Calculations on MgCu₂SiSSe₃ (010) (Cm) (d_slab = 11.9 Å) with SCAN+rVV10 yield an ionisation energy of 5.60 eV.
With optB88-vdW, we obtain for CaCuBi (110) (F4̄3m) (d_slab = 9.3 Å) (remark: doubtful: it includes the strain energy of another functional's geometry) a γ_surf of 0.82 J m⁻².
Calculations on a neutral Br vacancy in Na2HOBr (P21/m) (30-atom cell) with r²SCAN+D4 yield a theoretical widest band gap in the vicinity of the Fermi level of 3.000 eV and a theoretical energy separation between the highest filled and lowest empty states of 0.000 eV.
Calculations on Y₃Zn₂Al₃ (110) (Cmcm) (d_slab = 8.1 Å) with r²SCAN+D3(BJ)-ATM yield a work function φ of 3.28 eV.
With r2SCAN, we obtain for the neutral v_Al defect (next to 9 Al and 2 Ni) in RuNiAl₁₂ (Amm2) (28 atoms per supercell) an average outward movement of the atoms coordinating the defect site of -0.061 angstrom and a maximum host-atom displacement of 0.295 angstrom.
With PBEsol, we obtain for Sc₂ZrCo₃ (P4/mmm) a lowest zone-center optical phonon frequency (negative if imaginary) of 92.06 cm⁻¹.
With r2SCAN, we obtain for the Bi_Cu defect (4-fold site) in mcbirneyite (Cu₃V₂O₈) (sublattice concentration 1/6) (remark: doubtful) a substitution energy E_sub of -0.43 eV.
With PET-OMat-S (machine-learned potential), we obtain for Sr₂MgBi₂ (Cmc2₁) a Hill shear modulus of 15.04 GPa, a VRH Young's modulus of 37.84 GPa, an isotropic Poisson ratio (VRH) of 0.258, an isotropic aggregate VP of 2.869 km/s, a S-wave velocity of the polycrystalline material of 1.638 km/s and a Debye temperature derived from elastic moduli of 163.2 K.
With EAM (force field), we obtain for PdFe₂Cu₂Ni₂ (P1̄) a Hill shear modulus of 43.62 GPa, a VRH Young's modulus of 118.4 GPa, a highest phonon frequency at q = 0 for the cell used in the calculation of 255.4 cm⁻¹, an isotropic Poisson ratio (VRH) of 0.357, an isotropic aggregate VP of 4.642 km/s and a S-wave velocity of the polycrystalline material of 2.190 km/s.
With r2SCAN, we obtain for CaV₂O₆ (001) (C2/c) (d_slab = 11.1 Å) an ionisation energy of 7.10 eV.
Calculations on V₂AlN (R3̄m) with PET-OMat-S (machine-learned potential) yield a V/N of 12.0 Å^3/atom.
Calculations on the (001) surface of Hf2TiO6 (P42/mnm) (14.0 Å film) with PBEsol yield a γ_surf of 2.06 J m⁻².
Calculations on Cu₂SiS₃ (010) (Fdd2) (d_slab = 16.5 Å) with SevenNet-l3i5 (machine-learned potential) yield a γ_surf of 0.31 J m⁻².
With MACE-MPA-0 (machine-learned potential), we obtain for ZrPd₂Al₅ (I4/mmm) a V/N of 15.9 Å^3/atom.
With r2SCAN, we obtain for the neutral Liᵢ defect in Sc₂AsSb (P6₃/mmc) (32 atoms per supercell) a DOS within ~0.4 eV of EF of 0.287 states/eV per atom.
With r2SCAN, we obtain for the Cd_Ga defect in orthorhombic perovskite YGaO₃ (sublattice concentration 1/8) a substitution energy E_sub of 4.56 eV.
With LDA, we obtain for the (010) surface of SrCaGa2 (Amm2) (6.2 Å film) (remark: doubtful: it includes the strain energy of another functional's geometry) a γ_surf of 0.85 J m⁻².
Calculations on Mo substituting for Nb (site 2 of 2) in Ti5Nb3CN7 (Cm) (1 in 6) with HSE06 yield a DOS within ~0.4 eV of EF of 0.283 states/eV per atom.
With r²SCAN+rVV10, we obtain for S substituting for P (3-fold site) in Y2Ni12P7 (P-6) (1 in 14) a substitution energy E_sub of 0.40 eV.
Calculations on the Se_O defect in SrB₂MnO₆ (R3̄) (sublattice concentration 1/24) with HSE06 yield a substitution energy E_sub of 4.74 eV.
With PBEsol, we obtain for the (001) surface of YCoGe2 (Cmcm) (6.1 Å film) a DOS within ~0.2 eV of EF of 0.673 states/eV per atom.
With HSE06, we obtain for a neutral Ga vacancy (12-fold site) in ScZnGa5 (P4/mmm) (28-atom cell) a DOS within ~0.4 eV of EF of 0.296 states/eV per atom.
Calculations on a neutral Co vacancy in TiCoAl4 (Amm2) (36-atom cell) with HSE06 yield a DOS within ~0.4 eV of EF of 0.392 states/eV per atom.
With TASK, we obtain for RbSbTe₂ (112̄0) (R3m) (d_slab = 8.9 Å) an ionisation energy of 4.03 eV.
Calculations on Sn₅BiSe₆ (010) (C2/m) (d_slab = 12.4 Å) with LDA (remark: doubtful: it includes the strain energy of another functional's geometry) yield a γ_surf of 0.44 J m⁻².
With TM, we obtain for BiSbV₂O₈ (I4̄) a formation energy of -1.99 eV/atom.
Calculations on PtNi₂Cu₃ (Cm) with HSE06 yield a DOS within ~0.4 eV of EF of 0.502 states/eV per atom.
Calculations on a neutral Zn vacancy in Mg6ZnGa (Amm2) (32-atom cell) with r²SCAN+D4 yield a DOS within ~0.4 eV of EF of 0.346 states/eV per atom.
Calculations on the (100) surface of HfRhPtIn (I-4m2) (8.4 Å film) with r2SCAN yield a theoretical electronic band gap of 0.00 eV.
With PBEsol, we obtain for VCo4Al5 (P4/mmm) a formation energy of -0.53 eV/atom.
With PBEsol, we obtain for NbRhAs₂ (Pnma) a V/N of 15.9 Å^3/atom.
With PBEsol, we obtain for the (001) surface of AgCu (P21/m) (17.9 Å film) a DOS within ~0.2 eV of EF of 0.279 states/eV per atom.